At the r2SCAN + spin-orbit coupling level, holes in BiAsTeSe2 (space group R3m) (remark: The undoped crystal's own electrons and holes change the coefficient by 10 μV/K or more up to 10¹⁸ per cm³ at 300 K, up to 10¹⁹ at 600 K and up to 10²⁰ at 900 K, and the second set's often at heavier doping and lower temperature too. Those values, of which some even have their sign reversed, hang on the gap, and on giving electrons and holes the same relaxation time. r2SCAN usually makes a gap too narrow. HSE06 gives these bands a gap of 0.24 eV) shows a (S²σ/τ)_max at T = 300 K of 18 ×10¹⁰ W/(m K² s), a (S²σ/τ)_max at T = 600 K of 43 ×10¹⁰ W/(m K² s) and a (S²σ/τ)_max at T = 900 K of 73 ×10¹⁰ W/(m K² s). According to HSE06 + spin-orbit coupling, hole-type charge carriers in Au1 Bi1 K2 (space group Cmcm, #63) has a (S²σ/τ)_max at T = 300 K of 20 ×10¹⁰ W/(m K² s), a (S²σ/τ)_max at T = 600 K of 39 ×10¹⁰ W/(m K² s) and a (S²σ/τ)_max at T = 900 K of 50 ×10¹⁰ W/(m K² s). According to r2SCAN + spin-orbit coupling, electrons in YBiO4 (space group P2/c) has a (S²σ/τ)_max at T = 300 K of 2.6 ×10¹⁰ W/(m K² s), a (S²σ/τ)_max at T = 600 K of 7.1 ×10¹⁰ W/(m K² s) and a (S²σ/τ)_max at T = 900 K of 13 ×10¹⁰ W/(m K² s). At the r2SCAN + spin-orbit coupling level, conduction electrons in Cu1 Ga1 Se1 Te1 (space group Cc, #9) (remark: The undoped crystal's own electrons and holes change the coefficient by 10 μV/K or more up to 10¹⁸ per cm³ at 900 K, and the second set's often at heavier doping and lower temperature too. Those values hang on the gap, and on giving electrons and holes the same relaxation time. r2SCAN usually makes a gap too narrow. HSE06 gives these bands a gap of 1.26 eV) shows a (S²σ/τ)_max at T = 300 K of 5.7 ×10¹⁰ W/(m K² s), a (S²σ/τ)_max at T = 600 K of 22 ×10¹⁰ W/(m K² s) and a (S²σ/τ)_max at T = 900 K of 45 ×10¹⁰ W/(m K² s). According to r2SCAN + spin-orbit coupling, conduction electrons in La1 Li1 O12 P4 (space group C2/c, #15) (remark: The electrons are so heavy that they may hop rather than move in bands, which the calculation assumes) has a (S²σ/τ)_max at T = 300 K of 0.21 ×10¹⁰ W/(m K² s), a (S²σ/τ)_max at T = 600 K of 0.13 ×10¹⁰ W/(m K² s) and a (S²σ/τ)_max at T = 900 K of 0.096 ×10¹⁰ W/(m K² s). At the r2SCAN + spin-orbit coupling level, holes in Ag2O3 (space group Fdd2) (remark: The undoped crystal's own electrons and holes change the coefficient by 10 μV/K or more up to 10¹⁹ per cm³ at 600 K and up to 10²⁰ at 900 K, and the second set's often at heavier doping and lower temperature too. Those values, of which some even have their sign reversed, hang on the gap, and on giving electrons and holes the same relaxation time. r2SCAN usually makes a gap too narrow. HSE06 gives these bands a gap of 1.71 eV) shows a (S²σ/τ)_max at T = 300 K of 15 ×10¹⁰ W/(m K² s), a (S²σ/τ)_max at T = 600 K of 22 ×10¹⁰ W/(m K² s) and a (S²σ/τ)_max at T = 900 K of 21 ×10¹⁰ W/(m K² s). At the HSE06 + spin-orbit coupling level, conduction electrons in Ba1 O6 Pd1 Se2 (space group C2/c, #15) shows a (S²σ/τ)_max at T = 300 K of 18 ×10¹⁰ W/(m K² s), a (S²σ/τ)_max at T = 600 K of 26 ×10¹⁰ W/(m K² s) and a (S²σ/τ)_max at T = 900 K of 29 ×10¹⁰ W/(m K² s). According to HSE06 + spin-orbit coupling, holes in PtN2S2 (space group C2/m) has a (S²σ/τ)_max at T = 300 K of 29 ×10¹⁰ W/(m K² s), a (S²σ/τ)_max at T = 600 K of 51 ×10¹⁰ W/(m K² s) and a (S²σ/τ)_max at T = 900 K of 71 ×10¹⁰ W/(m K² s). At the HSE06 + spin-orbit coupling level, hole-type charge carriers in C2 N2 O2 Sr1 (space group R3c, #161) shows a (S²σ/τ)_max at T = 300 K of 22 ×10¹⁰ W/(m K² s), a (S²σ/τ)_max at T = 600 K of 17 ×10¹⁰ W/(m K² s) and a (S²σ/τ)_max at T = 900 K of 17 ×10¹⁰ W/(m K² s). According to r2SCAN + spin-orbit coupling, conduction electrons in Ba6 Hf1 O8 (space group Fm-3m, #225) has a (S²σ/τ)_max at T = 300 K of 8.2 ×10¹⁰ W/(m K² s), a (S²σ/τ)_max at T = 600 K of 26 ×10¹⁰ W/(m K² s) and a (S²σ/τ)_max at T = 900 K of 49 ×10¹⁰ W/(m K² s). According to r2SCAN + spin-orbit coupling, holes in Tb2SnS5 (space group Pbam) (remark: The undoped crystal's own electrons and holes change the coefficient by 10 μV/K or more up to 10¹⁹ per cm³ at 600 K and up to 10²⁰ at 900 K, and the second set's often at heavier doping and lower temperature too. Those values, of which some even have their sign reversed, hang on the gap, and on giving electrons and holes the same relaxation time. r2SCAN usually makes a gap too narrow. In the DFT code and without spin-orbit coupling, HSE06 gives these bands a gap of 0.93 eV) has a (S²σ/τ)_max at T = 300 K of 7.8 ×10¹⁰ W/(m K² s), a (S²σ/τ)_max at T = 600 K of 17 ×10¹⁰ W/(m K² s) and a (S²σ/τ)_max at T = 900 K of 22 ×10¹⁰ W/(m K² s). At the r2SCAN + spin-orbit coupling level, electrons in CaAl2O4 (space group P21/m) shows a (S²σ/τ)_max at T = 300 K of 16 ×10¹⁰ W/(m K² s), a (S²σ/τ)_max at T = 600 K of 34 ×10¹⁰ W/(m K² s) and a (S²σ/τ)_max at T = 900 K of 52 ×10¹⁰ W/(m K² s). At the r2SCAN + spin-orbit coupling level, conduction electrons in Ba2 Ca2 O1 P2 (space group I4/mmm, #139) (remark: The undoped crystal's own electrons and holes change the coefficient by 10 μV/K or more up to 10¹⁸ per cm³ at 900 K, and the second set's often at heavier doping and lower temperature too. Those values hang on the gap, and on giving electrons and holes the same relaxation time. r2SCAN usually makes a gap too narrow. HSE06 gives these bands a gap of 1.09 eV) shows a (S²σ/τ)_max at T = 300 K of 3.0 ×10¹⁰ W/(m K² s), a (S²σ/τ)_max at T = 600 K of 8.0 ×10¹⁰ W/(m K² s) and a (S²σ/τ)_max at T = 900 K of 14 ×10¹⁰ W/(m K² s). According to r2SCAN + spin-orbit coupling, holes in InGa2N3 (space group Cc) (remark: The undoped crystal's own electrons and holes change the coefficient by 10 μV/K or more up to 10¹⁸ per cm³ at 900 K, and the second set's often at heavier doping and lower temperature too. Those values hang on the gap, and on giving electrons and holes the same relaxation time. r2SCAN usually makes a gap too narrow. HSE06 gives these bands a gap of 1.92 eV) has a (S²σ/τ)_max at T = 300 K of 21 ×10¹⁰ W/(m K² s), a (S²σ/τ)_max at T = 600 K of 55 ×10¹⁰ W/(m K² s) and a (S²σ/τ)_max at T = 900 K of 86 ×10¹⁰ W/(m K² s). According to HSE06 + spin-orbit coupling, hole-type charge carriers in O8 Sn1 Zr3 (space group P-43m, #215) has a (S²σ/τ)_max at T = 300 K of 42 ×10¹⁰ W/(m K² s), a (S²σ/τ)_max at T = 600 K of 59 ×10¹⁰ W/(m K² s) and a (S²σ/τ)_max at T = 900 K of 66 ×10¹⁰ W/(m K² s). According to HSE06 + spin-orbit coupling, conduction electrons in double perovskite Sr2ScNbO6 (space group P21/c, #14) has a (S²σ/τ)_max at T = 300 K of 26 ×10¹⁰ W/(m K² s), a (S²σ/τ)_max at T = 600 K of 63 ×10¹⁰ W/(m K² s) and a (S²σ/τ)_max at T = 900 K of 94 ×10¹⁰ W/(m K² s).